Hf2N2S (space group P63/mmc), temperature: 300 by Boltzmann equation in PET-MAD, on a structure that the potential relaxed and DFT didn't → direction-averaged lattice thermal conductivity at 300 K from the phonon BTE with a machine-learning interatomic potential 12.32 W/m-K, κ<sub>L</sub> along the highest-κ<sub>L</sub> direction (BTE, MLIP, 300 K) 15.52 W/m-K, lattice thermal conductivity along the least conductive direction at 300 K (BTE, machine-learned potential) 5.91 W/m-K, κ<sub>L</sub> anisotropy (max/min) at 300 K from the phonon BTE with an ML potential 2.62, average isotopically pure lattice thermal conductivity at 300 K (BTE, machine-learning potential) 12.46 W/m-K, mode-averaged relative phonon linewidth ⟨Γ/ω⟩ (MLFF + BTE, 300 K) 0.9 %
Ca<sub>2</sub>CdBr<sub>6</sub> (calcium cadmium bromide) (space group #162), temperature: 300 by Boltzmann equation in PET-MAD, on a structure that the potential relaxed and DFT didn't → direction-averaged lattice thermal conductivity at 300 K from the phonon BTE with a machine-learning interatomic potential 0.99 W/m-K, κ<sub>L</sub> along the highest-κ<sub>L</sub> direction (BTE, MLIP, 300 K) 1.01 W/m-K, lattice thermal conductivity along the least conductive direction at 300 K (BTE, machine-learned potential) 0.98 W/m-K, κ<sub>L</sub> anisotropy (max/min) at 300 K from the phonon BTE with an ML potential 1.03, average isotopically pure lattice thermal conductivity at 300 K (BTE, machine-learning potential) 0.99 W/m-K, mode-averaged relative phonon linewidth ⟨Γ/ω⟩ (MLFF + BTE, 300 K) 4.3 %
ThAl2As2Se2 (space group Cccm), temperature: 300, grain: 50 by Boltzmann equation in PET-MAD, on a structure that the potential relaxed and DFT didn't → direction-averaged lattice thermal conductivity at 300 K from the phonon BTE with a machine-learning interatomic potential 3.72 W/m-K, κ<sub>L</sub> along the highest-κ<sub>L</sub> direction (BTE, MLIP, 300 K) 4.13 W/m-K, lattice thermal conductivity along the least conductive direction at 300 K (BTE, machine-learned potential) 3.20 W/m-K, κ<sub>L</sub> anisotropy (max/min) at 300 K from the phonon BTE with an ML potential 1.29, average isotopically pure lattice thermal conductivity at 300 K (BTE, machine-learning potential) 3.75 W/m-K, mode-averaged relative phonon linewidth ⟨Γ/ω⟩ (MLFF + BTE, 300 K) 1.1 %
Cu<sub>3</sub>AuTiTe<sub>4</sub> (copper gold titanium telluride) (space group #111), temperature: 300 by Boltzmann equation in PET-MAD, on a structure that the potential relaxed and DFT didn't → direction-averaged lattice thermal conductivity at 300 K from the phonon BTE with a machine-learning interatomic potential 0.84 W/m-K, κ<sub>L</sub> along the highest-κ<sub>L</sub> direction (BTE, MLIP, 300 K) 0.96 W/m-K, lattice thermal conductivity along the least conductive direction at 300 K (BTE, machine-learned potential) 0.58 W/m-K, κ<sub>L</sub> anisotropy (max/min) at 300 K from the phonon BTE with an ML potential 1.65, average isotopically pure lattice thermal conductivity at 300 K (BTE, machine-learning potential) 0.84 W/m-K, mode-averaged relative phonon linewidth ⟨Γ/ω⟩ (MLFF + BTE, 300 K) 4.8 %
MgZnPtO4 (space group Imma), temperature: 300 by Boltzmann equation in PET-MAD, on a structure that the potential relaxed and DFT didn't → direction-averaged lattice thermal conductivity at 300 K from the phonon BTE with a machine-learning interatomic potential 19.57 W/m-K, κ<sub>L</sub> along the highest-κ<sub>L</sub> direction (BTE, MLIP, 300 K) 28.44 W/m-K, lattice thermal conductivity along the least conductive direction at 300 K (BTE, machine-learned potential) 14.89 W/m-K, κ<sub>L</sub> anisotropy (max/min) at 300 K from the phonon BTE with an ML potential 1.91, average isotopically pure lattice thermal conductivity at 300 K (BTE, machine-learning potential) 19.85 W/m-K, mode-averaged relative phonon linewidth ⟨Γ/ω⟩ (MLFF + BTE, 300 K) 1.6 %
KLaF<sub>4</sub> (potassium lanthanum fluoride) (space group #123), temperature: 300 by Boltzmann equation in PET-MAD, on a structure that the potential relaxed and DFT didn't → direction-averaged lattice thermal conductivity at 300 K from the phonon BTE with a machine-learning interatomic potential 4.91 W/m-K, κ<sub>L</sub> along the highest-κ<sub>L</sub> direction (BTE, MLIP, 300 K) 5.92 W/m-K, lattice thermal conductivity along the least conductive direction at 300 K (BTE, machine-learned potential) 2.89 W/m-K, κ<sub>L</sub> anisotropy (max/min) at 300 K from the phonon BTE with an ML potential 2.05, average isotopically pure lattice thermal conductivity at 300 K (BTE, machine-learning potential) 4.92 W/m-K, mode-averaged relative phonon linewidth ⟨Γ/ω⟩ (MLFF + BTE, 300 K) 3.3 %
Cd<sub>2</sub>PtO<sub>4</sub> (cadmium platinum oxide) (space group #65), temperature: 300 by Boltzmann equation in PET-OMAD, on a structure that the potential relaxed and DFT didn't → direction-averaged lattice thermal conductivity at 300 K from the phonon BTE with a machine-learning interatomic potential 8.09 W/m-K, κ<sub>L</sub> along the highest-κ<sub>L</sub> direction (BTE, MLIP, 300 K) 12.47 W/m-K, lattice thermal conductivity along the least conductive direction at 300 K (BTE, machine-learned potential) 5.90 W/m-K, κ<sub>L</sub> anisotropy (max/min) at 300 K from the phonon BTE with an ML potential 2.11, average isotopically pure lattice thermal conductivity at 300 K (BTE, machine-learning potential) 8.18 W/m-K, mode-averaged relative phonon linewidth ⟨Γ/ω⟩ (MLFF + BTE, 300 K) 3.2 %
Rb<sub>2</sub>PdPt<sub>2</sub>Se<sub>4</sub> (rubidium palladium platinum selenide) (space group #69), temperature: 300 by Boltzmann equation in PET-MAD, on a structure that the potential relaxed and DFT didn't → direction-averaged lattice thermal conductivity at 300 K from the phonon BTE with a machine-learning interatomic potential 0.77 W/m-K, κ<sub>L</sub> along the highest-κ<sub>L</sub> direction (BTE, MLIP, 300 K) 1.37 W/m-K, lattice thermal conductivity along the least conductive direction at 300 K (BTE, machine-learned potential) 0.21 W/m-K, κ<sub>L</sub> anisotropy (max/min) at 300 K from the phonon BTE with an ML potential 6.67, average isotopically pure lattice thermal conductivity at 300 K (BTE, machine-learning potential) 0.78 W/m-K, mode-averaged relative phonon linewidth ⟨Γ/ω⟩ (MLFF + BTE, 300 K) 3.8 %
NiSi<sub>5</sub>P<sub>4</sub> (space group #82), temperature: 300 by Boltzmann equation in PET-MAD, on a structure that the potential relaxed and DFT didn't → direction-averaged lattice thermal conductivity at 300 K from the phonon BTE with a machine-learning interatomic potential 27.96 W/m-K, κ<sub>L</sub> along the highest-κ<sub>L</sub> direction (BTE, MLIP, 300 K) 28.18 W/m-K, lattice thermal conductivity along the least conductive direction at 300 K (BTE, machine-learned potential) 27.5 W/m-K, κ<sub>L</sub> anisotropy (max/min) at 300 K from the phonon BTE with an ML potential 1.02, average isotopically pure lattice thermal conductivity at 300 K (BTE, machine-learning potential) 28.68 W/m-K, mode-averaged relative phonon linewidth ⟨Γ/ω⟩ (MLFF + BTE, 300 K) 0.5 %
BaPdO<sub>2</sub> (barium palladium oxide) (space group #63), temperature: 300 by Boltzmann equation in PET-MAD, on a structure that the potential relaxed and DFT didn't → direction-averaged lattice thermal conductivity at 300 K from the phonon BTE with a machine-learning interatomic potential 6.07 W/m-K, κ<sub>L</sub> along the highest-κ<sub>L</sub> direction (BTE, MLIP, 300 K) 10.04 W/m-K, lattice thermal conductivity along the least conductive direction at 300 K (BTE, machine-learned potential) 3.54 W/m-K, κ<sub>L</sub> anisotropy (max/min) at 300 K from the phonon BTE with an ML potential 2.84, average isotopically pure lattice thermal conductivity at 300 K (BTE, machine-learning potential) 6.22 W/m-K, mode-averaged relative phonon linewidth ⟨Γ/ω⟩ (MLFF + BTE, 300 K) 2.3 %
CdNiF<sub>6</sub> (cadmium nickel fluoride) (space group #149), temperature: 300 by Boltzmann equation in PET-OMat (on a structure that the potential relaxed and DFT didn't) → direction-averaged lattice thermal conductivity at 300 K from the phonon BTE with a machine-learning interatomic potential 2.60 W/m-K, κ<sub>L</sub> along the highest-κ<sub>L</sub> direction (BTE, MLIP, 300 K) 3.50 W/m-K, lattice thermal conductivity along the least conductive direction at 300 K (BTE, machine-learned potential) 2.10 W/m-K, κ<sub>L</sub> anisotropy (max/min) at 300 K from the phonon BTE with an ML potential 1.61, average isotopically pure lattice thermal conductivity at 300 K (BTE, machine-learning potential) 2.60 W/m-K, mode-averaged relative phonon linewidth ⟨Γ/ω⟩ (MLFF + BTE, 300 K) 5.6 %
ZnLa<sub>2</sub>SiO<sub>6</sub> (space group #148), temperature: 300, grain: 20 by Boltzmann equation in PET-MAD, on a structure that the potential relaxed and DFT didn't → direction-averaged lattice thermal conductivity at 300 K from the phonon BTE with a machine-learning interatomic potential 2.83 W/m-K, κ<sub>L</sub> along the highest-κ<sub>L</sub> direction (BTE, MLIP, 300 K) 3.47 W/m-K, lattice thermal conductivity along the least conductive direction at 300 K (BTE, machine-learned potential) 2.51 W/m-K, κ<sub>L</sub> anisotropy (max/min) at 300 K from the phonon BTE with an ML potential 1.38, average isotopically pure lattice thermal conductivity at 300 K (BTE, machine-learning potential) 2.85 W/m-K, mode-averaged relative phonon linewidth ⟨Γ/ω⟩ (MLFF + BTE, 300 K) 3.6 %
NaYGe (space group F-43m), temperature: 300, grain: 50 by Boltzmann equation in PET-MAD, on a structure that the potential relaxed and DFT didn't → direction-averaged lattice thermal conductivity at 300 K from the phonon BTE with a machine-learning interatomic potential 10.59 W/m-K, κ<sub>L</sub> along the highest-κ<sub>L</sub> direction (BTE, MLIP, 300 K) 10.59 W/m-K, lattice thermal conductivity along the least conductive direction at 300 K (BTE, machine-learned potential) 10.59 W/m-K, κ<sub>L</sub> anisotropy (max/min) at 300 K from the phonon BTE with an ML potential 1.00, average isotopically pure lattice thermal conductivity at 300 K (BTE, machine-learning potential) 10.96 W/m-K, mode-averaged relative phonon linewidth ⟨Γ/ω⟩ (MLFF + BTE, 300 K) 0.8 %
CdSiP<sub>2</sub>O<sub>8</sub> (space group #12), temperature: 300 by Boltzmann equation in PET-MAD (on a structure that the potential relaxed and DFT didn't) → direction-averaged lattice thermal conductivity at 300 K from the phonon BTE with a machine-learning interatomic potential 4.10 W/m-K, κ<sub>L</sub> along the highest-κ<sub>L</sub> direction (BTE, MLIP, 300 K) 6.80 W/m-K, lattice thermal conductivity along the least conductive direction at 300 K (BTE, machine-learned potential) 1.70 W/m-K, κ<sub>L</sub> anisotropy (max/min) at 300 K from the phonon BTE with an ML potential 4.07, average isotopically pure lattice thermal conductivity at 300 K (BTE, machine-learning potential) 4.10 W/m-K, mode-averaged relative phonon linewidth ⟨Γ/ω⟩ (MLFF + BTE, 300 K) 2.9 %
Na<sub>3</sub>Bi<sub>5</sub>In<sub>4</sub>O<sub>18</sub> (sodium bismuth indium oxide) (space group #143), temperature: 300 by Boltzmann equation in PET-MAD, on a structure that the potential relaxed and DFT didn't → direction-averaged lattice thermal conductivity at 300 K from the phonon BTE with a machine-learning interatomic potential 0.99 W/m-K, κ<sub>L</sub> along the highest-κ<sub>L</sub> direction (BTE, MLIP, 300 K) 1.07 W/m-K, lattice thermal conductivity along the least conductive direction at 300 K (BTE, machine-learned potential) 0.83 W/m-K, κ<sub>L</sub> anisotropy (max/min) at 300 K from the phonon BTE with an ML potential 1.29, average isotopically pure lattice thermal conductivity at 300 K (BTE, machine-learning potential) 0.99 W/m-K, mode-averaged relative phonon linewidth ⟨Γ/ω⟩ (MLFF + BTE, 300 K) 6.4 %
Li3VO4 (space group P-43m), temperature: 300 by Boltzmann equation in PET-OMat, on a structure that the potential relaxed and DFT didn't → direction-averaged lattice thermal conductivity at 300 K from the phonon BTE with a machine-learning interatomic potential 15.22 W/m-K, κ<sub>L</sub> along the highest-κ<sub>L</sub> direction (BTE, MLIP, 300 K) 15.22 W/m-K, lattice thermal conductivity along the least conductive direction at 300 K (BTE, machine-learned potential) 15.22 W/m-K, κ<sub>L</sub> anisotropy (max/min) at 300 K from the phonon BTE with an ML potential 1.00, average isotopically pure lattice thermal conductivity at 300 K (BTE, machine-learning potential) 15.38 W/m-K, mode-averaged relative phonon linewidth ⟨Γ/ω⟩ (MLFF + BTE, 300 K) 1.5 %
MgPo (space group #216), temperature: 300 by Boltzmann equation in PET-MAD (on a structure that the potential relaxed and DFT didn't) → direction-averaged lattice thermal conductivity at 300 K from the phonon BTE with a machine-learning interatomic potential 13.40 W/m-K, κ<sub>L</sub> along the highest-κ<sub>L</sub> direction (BTE, MLIP, 300 K) 13.40 W/m-K, lattice thermal conductivity along the least conductive direction at 300 K (BTE, machine-learned potential) 13.4 W/m-K, κ<sub>L</sub> anisotropy (max/min) at 300 K from the phonon BTE with an ML potential 1.00, average isotopically pure lattice thermal conductivity at 300 K (BTE, machine-learning potential) 13.40 W/m-K, mode-averaged relative phonon linewidth ⟨Γ/ω⟩ (MLFF + BTE, 300 K) 1.3 %
Zn<sub>2</sub>KON (space group #156), temperature: 300 by Boltzmann equation in PET-MAD, on a structure that the potential relaxed and DFT didn't → direction-averaged lattice thermal conductivity at 300 K from the phonon BTE with a machine-learning interatomic potential 6.78 W/m-K, κ<sub>L</sub> along the highest-κ<sub>L</sub> direction (BTE, MLIP, 300 K) 8.15 W/m-K, lattice thermal conductivity along the least conductive direction at 300 K (BTE, machine-learned potential) 4.06 W/m-K, κ<sub>L</sub> anisotropy (max/min) at 300 K from the phonon BTE with an ML potential 2.01, average isotopically pure lattice thermal conductivity at 300 K (BTE, machine-learning potential) 6.98 W/m-K, mode-averaged relative phonon linewidth ⟨Γ/ω⟩ (MLFF + BTE, 300 K) 2.5 %
CaI2 (space group Pbca), temperature: 300 by Boltzmann equation in PET-MAD, on a structure that the potential relaxed and DFT didn't → direction-averaged lattice thermal conductivity at 300 K from the phonon BTE with a machine-learning interatomic potential 0.54 W/m-K, κ<sub>L</sub> along the highest-κ<sub>L</sub> direction (BTE, MLIP, 300 K) 0.66 W/m-K, lattice thermal conductivity along the least conductive direction at 300 K (BTE, machine-learned potential) 0.47 W/m-K, κ<sub>L</sub> anisotropy (max/min) at 300 K from the phonon BTE with an ML potential 1.41, average isotopically pure lattice thermal conductivity at 300 K (BTE, machine-learning potential) 0.54 W/m-K, mode-averaged relative phonon linewidth ⟨Γ/ω⟩ (MLFF + BTE, 300 K) 4.1 %
sellaite (MgF<sub>2</sub>), temperature: 300 by Boltzmann equation in PET-MAD (on a structure that the potential relaxed and DFT didn't) → direction-averaged lattice thermal conductivity at 300 K from the phonon BTE with a machine-learning interatomic potential 22.55 W/m-K [measured: thermal conductivity = 0.151 W/(cm K) (293 K)]
Li2UO4 (space group Pbam), temperature: 300 by Boltzmann equation in PET-OMat, on a structure that the potential relaxed and DFT didn't → direction-averaged lattice thermal conductivity at 300 K from the phonon BTE with a machine-learning interatomic potential 10.16 W/m-K, κ<sub>L</sub> along the highest-κ<sub>L</sub> direction (BTE, MLIP, 300 K) 18.84 W/m-K, lattice thermal conductivity along the least conductive direction at 300 K (BTE, machine-learned potential) 4.16 W/m-K, κ<sub>L</sub> anisotropy (max/min) at 300 K from the phonon BTE with an ML potential 4.53, average isotopically pure lattice thermal conductivity at 300 K (BTE, machine-learning potential) 10.23 W/m-K, mode-averaged relative phonon linewidth ⟨Γ/ω⟩ (MLFF + BTE, 300 K) 1.9 %
CsAgHg<sub>3</sub>O<sub>4</sub> (cesium silver mercury oxide) (space group #13), temperature: 300 by Boltzmann equation in PET-MAD, on a structure that the potential relaxed and DFT didn't → direction-averaged lattice thermal conductivity at 300 K from the phonon BTE with a machine-learning interatomic potential 0.54 W/m-K, κ<sub>L</sub> along the highest-κ<sub>L</sub> direction (BTE, MLIP, 300 K) 0.61 W/m-K, lattice thermal conductivity along the least conductive direction at 300 K (BTE, machine-learned potential) 0.42 W/m-K, κ<sub>L</sub> anisotropy (max/min) at 300 K from the phonon BTE with an ML potential 1.44, average isotopically pure lattice thermal conductivity at 300 K (BTE, machine-learning potential) 0.54 W/m-K, mode-averaged relative phonon linewidth ⟨Γ/ω⟩ (MLFF + BTE, 300 K) 4.9 %
ScHfF<sub>7</sub> (scandium hafnium fluoride) (space group #67), temperature: 300 by Boltzmann equation in PET-MAD, on a structure that the potential relaxed and DFT didn't → direction-averaged lattice thermal conductivity at 300 K from the phonon BTE with a machine-learning interatomic potential 4.10 W/m-K, κ<sub>L</sub> along the highest-κ<sub>L</sub> direction (BTE, MLIP, 300 K) 4.48 W/m-K, lattice thermal conductivity along the least conductive direction at 300 K (BTE, machine-learned potential) 3.89 W/m-K, κ<sub>L</sub> anisotropy (max/min) at 300 K from the phonon BTE with an ML potential 1.15, average isotopically pure lattice thermal conductivity at 300 K (BTE, machine-learning potential) 4.10 W/m-K, mode-averaged relative phonon linewidth ⟨Γ/ω⟩ (MLFF + BTE, 300 K) 4.5 %
ZrGe<sub>2</sub>PoO<sub>8</sub> (space group #82), temperature: 300 by Boltzmann equation in PET-MAD (on a structure that the potential relaxed and DFT didn't) → direction-averaged lattice thermal conductivity at 300 K from the phonon BTE with a machine-learning interatomic potential 4.50 W/m-K, κ<sub>L</sub> along the highest-κ<sub>L</sub> direction (BTE, MLIP, 300 K) 5.10 W/m-K, lattice thermal conductivity along the least conductive direction at 300 K (BTE, machine-learned potential) 3.30 W/m-K, κ<sub>L</sub> anisotropy (max/min) at 300 K from the phonon BTE with an ML potential 1.55, average isotopically pure lattice thermal conductivity at 300 K (BTE, machine-learning potential) 4.50 W/m-K, mode-averaged relative phonon linewidth ⟨Γ/ω⟩ (MLFF + BTE, 300 K) 1.9 %
CsBaSb (cesium barium antimonide) (space group #194), temperature: 300 by Boltzmann equation in PET-MAD, on a structure that the potential relaxed and DFT didn't → direction-averaged lattice thermal conductivity at 300 K from the phonon BTE with a machine-learning interatomic potential 1.04 W/m-K, κ<sub>L</sub> along the highest-κ<sub>L</sub> direction (BTE, MLIP, 300 K) 1.04 W/m-K, lattice thermal conductivity along the least conductive direction at 300 K (BTE, machine-learned potential) 1.03 W/m-K, κ<sub>L</sub> anisotropy (max/min) at 300 K from the phonon BTE with an ML potential 1.01, average isotopically pure lattice thermal conductivity at 300 K (BTE, machine-learning potential) 1.04 W/m-K, mode-averaged relative phonon linewidth ⟨Γ/ω⟩ (MLFF + BTE, 300 K) 3.7 %
HfPtSe<sub>2</sub>S<sub>2</sub> (space group #164), temperature: 300 by Boltzmann equation in PET-MAD, on a structure that the potential relaxed and DFT didn't → direction-averaged lattice thermal conductivity at 300 K from the phonon BTE with a machine-learning interatomic potential 19.08 W/m-K, κ<sub>L</sub> along the highest-κ<sub>L</sub> direction (BTE, MLIP, 300 K) 28.47 W/m-K, lattice thermal conductivity along the least conductive direction at 300 K (BTE, machine-learned potential) 0.30 W/m-K, κ<sub>L</sub> anisotropy (max/min) at 300 K from the phonon BTE with an ML potential 95.66, average isotopically pure lattice thermal conductivity at 300 K (BTE, machine-learning potential) 19.56 W/m-K, mode-averaged relative phonon linewidth ⟨Γ/ω⟩ (MLFF + BTE, 300 K) 1.2 %
CaIn2Te4 (space group P4/nbm), temperature: 300 by Boltzmann equation in PET-MAD, on a structure that the potential relaxed and DFT didn't → direction-averaged lattice thermal conductivity at 300 K from the phonon BTE with a machine-learning interatomic potential 0.67 W/m-K, κ<sub>L</sub> along the highest-κ<sub>L</sub> direction (BTE, MLIP, 300 K) 1.09 W/m-K, lattice thermal conductivity along the least conductive direction at 300 K (BTE, machine-learned potential) 0.47 W/m-K, κ<sub>L</sub> anisotropy (max/min) at 300 K from the phonon BTE with an ML potential 2.35, average isotopically pure lattice thermal conductivity at 300 K (BTE, machine-learning potential) 0.68 W/m-K, mode-averaged relative phonon linewidth ⟨Γ/ω⟩ (MLFF + BTE, 300 K) 6.1 %
Lu<sub>2</sub>Zn<sub>3</sub>P<sub>4</sub> (lutetium zinc phosphide) (space group #194), temperature: 300 by Boltzmann equation in PET-MAD, on a structure that the potential relaxed and DFT didn't → direction-averaged lattice thermal conductivity at 300 K from the phonon BTE with a machine-learning interatomic potential 7.28 W/m-K, κ<sub>L</sub> along the highest-κ<sub>L</sub> direction (BTE, MLIP, 300 K) 9.41 W/m-K, lattice thermal conductivity along the least conductive direction at 300 K (BTE, machine-learned potential) 3.04 W/m-K, κ<sub>L</sub> anisotropy (max/min) at 300 K from the phonon BTE with an ML potential 3.10, average isotopically pure lattice thermal conductivity at 300 K (BTE, machine-learning potential) 7.59 W/m-K, mode-averaged relative phonon linewidth ⟨Γ/ω⟩ (MLFF + BTE, 300 K) 1.6 %
Zn2In2Te5 (space group Imm2), temperature: 300, grain: 50 by Boltzmann equation in PET-MAD (on a structure that the potential relaxed and DFT didn't) → direction-averaged lattice thermal conductivity at 300 K from the phonon BTE with a machine-learning interatomic potential 2.70 W/m-K, κ<sub>L</sub> along the highest-κ<sub>L</sub> direction (BTE, MLIP, 300 K) 4.00 W/m-K, lattice thermal conductivity along the least conductive direction at 300 K (BTE, machine-learned potential) 1.70 W/m-K, κ<sub>L</sub> anisotropy (max/min) at 300 K from the phonon BTE with an ML potential 2.30, average isotopically pure lattice thermal conductivity at 300 K (BTE, machine-learning potential) 2.80 W/m-K, mode-averaged relative phonon linewidth ⟨Γ/ω⟩ (MLFF + BTE, 300 K) 1.2 %
ZrICl (space group P-3m1), temperature: 300 by Boltzmann equation in PET-MAD, on a structure that the potential relaxed and DFT didn't → direction-averaged lattice thermal conductivity at 300 K from the phonon BTE with a machine-learning interatomic potential 10.22 W/m-K, κ<sub>L</sub> along the highest-κ<sub>L</sub> direction (BTE, MLIP, 300 K) 15.07 W/m-K, lattice thermal conductivity along the least conductive direction at 300 K (BTE, machine-learned potential) 0.50 W/m-K, κ<sub>L</sub> anisotropy (max/min) at 300 K from the phonon BTE with an ML potential 30.22, average isotopically pure lattice thermal conductivity at 300 K (BTE, machine-learning potential) 10.35 W/m-K, mode-averaged relative phonon linewidth ⟨Γ/ω⟩ (MLFF + BTE, 300 K) 0.7 %
ThRhSb (space group F-43m), temperature: 300 by Boltzmann equation in PET-OMat, on a structure that the potential relaxed and DFT didn't → direction-averaged lattice thermal conductivity at 300 K from the phonon BTE with a machine-learning interatomic potential 3.56 W/m-K, κ<sub>L</sub> along the highest-κ<sub>L</sub> direction (BTE, MLIP, 300 K) 3.56 W/m-K, lattice thermal conductivity along the least conductive direction at 300 K (BTE, machine-learned potential) 3.56 W/m-K, κ<sub>L</sub> anisotropy (max/min) at 300 K from the phonon BTE with an ML potential 1.00, average isotopically pure lattice thermal conductivity at 300 K (BTE, machine-learning potential) 3.57 W/m-K, mode-averaged relative phonon linewidth ⟨Γ/ω⟩ (MLFF + BTE, 300 K) 1.5 %
HfPbB<sub>2</sub>O<sub>6</sub> (space group #148), temperature: 300 by Boltzmann equation in PET-OMat (on a structure that the potential relaxed and DFT didn't) → direction-averaged lattice thermal conductivity at 300 K from the phonon BTE with a machine-learning interatomic potential 2.10 W/m-K, κ<sub>L</sub> along the highest-κ<sub>L</sub> direction (BTE, MLIP, 300 K) 2.30 W/m-K, lattice thermal conductivity along the least conductive direction at 300 K (BTE, machine-learned potential) 1.70 W/m-K, κ<sub>L</sub> anisotropy (max/min) at 300 K from the phonon BTE with an ML potential 1.33, average isotopically pure lattice thermal conductivity at 300 K (BTE, machine-learning potential) 2.10 W/m-K, mode-averaged relative phonon linewidth ⟨Γ/ω⟩ (MLFF + BTE, 300 K) 3.3 %